Calculated properties

compound & space group & case & theory & result & experiment \\
\hline
Tl2MgMnCl6 & P21/c & - & r2SCAN+U+rVV10 & electrons per atom (filled shells, Tl 6s) 2.0; band centre from the valence band top (filled shells, Tl 6s) -2.79 eV; electrons per atom (filled shells, Tl 6p) 0.7; electrons per atom (filled shells, Mn 3d) 5.2; band centre from the valence band top (filled shells, Mn 3d) -2.58 eV; electrons per atom (filled shells, Cl 3p) 5.6 & - \\
Ga2ScCa & #38 & - & r2SCAN meta-GGA & colour CIELAB (L*) 76; colour CIELAB (a*) 1; colour CIELAB (b*) 6; colour CIELAB (C*) 6 & - \\
InCaCs2Sb2 & #72 & - & r2SCAN+rVV10 & states at Fermi level with spin-orbit coupling 0.23 per eV per atom & - \\
ZrPt2O6 & #162 & - & r2SCAN meta-GGA & distance to the next valence band 0.00 eV & - \\
RbTiSn2Cl8 & P-1 & - & r2SCAN+U+rVV10 & mean Bader charge (Rb) 0.89 e; mean Bader charge (Ti) 1.91 e; mean Bader charge (Sn) 1.35 e; mean Bader charge (Cl) -0.69 e & - \\
Cs2RbK(TeO3)2 & P-3m1 & - & r2SCAN meta-GGA & hole mass (in the ab plane) 31 m_e; hole mass (along c) 1.9 m_e & - \\
CuPt2Fe & #123 & - & r2SCAN meta-GGA & shear modulus 87.3 GPa; Young's modulus 231 GPa; Poisson ratio 0.33; density 15.5 g/cm³; hydrostatic bulk modulus 221 GPa; universal anisotropy index 0.65 & density = 14.9 g/cm³ (tulameenite) \\
SnIrZr & #189 & - & r2SCAN meta-GGA & elastic constant (C11) 272 GPa; elastic constant (C12) 145 GPa; elastic constant (C13) 126 GPa; elastic constant (C33) 224 GPa; elastic constant (C44) 80.8 GPa & - \\
CuPO4 & #15 & - & r2SCAN with spin–orbit coupling & valence spin splitting 0.00 meV; valence spin splitting coefficient α 0.00 eV Å; conduction spin splitting 0.00 meV; conduction spin splitting coefficient α 0.00 eV Å & - \\
Ca2BN2F & #62 & - & r2SCAN meta-GGA & energy of formation -2.1 eV/atom & - \\
Pu4C2Br5 & #12 & - & r2SCAN+rVV10 & calculated band gap 0.0 eV & - \\
Al2ZnFe5 & #139 & - & r2SCAN meta-GGA & states at the Fermi level 0.79 per eV per atom & - \\
PdRh5 & #123 & - & r2SCAN meta-GGA & nearest neighbours (Rh–Rh) 2.66 Å; nearest neighbours (Pd–Pd) 2.70 Å & - \\
C8H14O10 & #14 & - & r2SCAN+rVV10 shifted to the HSE06 gap & refractive index at long wavelengths 1.57; electronic permittivity 2.48; refractive index at 589 nm 1.59; birefringence at long wavelengths 0.103; birefringence at 589 nm 0.109; Abbe number 66 & - \\
Sc5MgNi6 & Immm & - & r2SCAN meta-GGA & resistivity times mean free path along worst axis 12.0 ×10⁻¹⁶ Ω m² & - \\
ZrNp3Rb3Se8 & #166 & - & r2SCAN+rVV10 & field gradient Vzz (Rb) -5.05 ×10²¹ V/m²; field gradient's asymmetry (Rb) 0.23; quadrupole coupling size (Rb) 16.3 MHz; highest NQR line (Rb) 8.23 MHz; field gradient Vzz (Zr) 0.048 ×10²¹ V/m²; field gradient's asymmetry (Zr) 0.00 & - \\
zircon-type scandium arsenate & #141 & - & r2SCAN meta-GGA & bulk modulus 162 GPa & - \\
Y2OTe2 & #72 & - & r2SCAN+rVV10 & mean Bader charge (Y) 2.00 e; mean Bader charge (O) -1.46 e; mean Bader charge (Te) -1.27 e & - \\
AcPuO6H2 & #2 & - & r2SCAN shifted to the HSE06 gap & refractive index at 589 nm (at 51° from c) 1.86; refractive index at 589 nm (at 32° from a) 2.21; refractive index at 589 nm (at 46° from b) 2.30 & - \\
IrCoYSi2 & #119 & 193Ir Mössbauer resonance & r2SCAN meta-GGA & isomer shift against Ir metal (Ir) 0.52 mm/s & - \\
CeSI & Pbca & - & r2SCAN+rVV10 & calculated band gap 0.9 eV & - \\
UPbNa2F8 & #47 & - & r2SCAN+U & electron density of states mass 37 m_e; effective density of conduction states at 300 K 5.7e+21 per cm³; distance to the next conduction band of its spin 0.02 eV; hole density of states mass 19 m_e; effective density of valence states at 300 K 2e+21 per cm³; distance to the next valence band of its spin 0.12 eV & - \\
MnPd5Cu4 & P4/mmm & - & r2SCAN meta-GGA & plasma frequency 4.50 eV; rms Fermi velocity 5.95 ×10⁵ m/s; resistivity times mean free path 15.6 ×10⁻¹⁶ Ω m²; lowest plasma frequency 4.37 eV; highest plasma frequency 4.56 eV; resistivity times mean free path along best axis 15.6 ×10⁻¹⁶ Ω m² & - \\
Y2GeRuO8 & #5 & - & r2SCAN meta-GGA & gap slope with pressure -1.5 meV/GPa; calculated gap slope with log volume 0.24 eV; calculated least direct gap slope with log volume 0.26 eV; log moment slope with log volume 0.11; hydrostatic bulk modulus 160 GPa & - \\